At the HSE06 hybrid DFT level, La4Pt2Cu5Ag (space group Fmm2) (remark: doubtful: the cell and its end members may not have kept one structure) shows a mixing enthalpy with respect to Pmm2 La2PtCu3 and Pmm2 La2PtAg3 of 0.732 meV atom⁻¹.
At the BEEF-vdW level, La4Pt2CuAg5 (space group Fmm2) (remark: doubtful: the cell and its end members may not have kept one structure) shows a mixing enthalpy with respect to Pmm2 La2PtCu3 and Pmm2 La2PtAg3 of 16.68 meV atom⁻¹.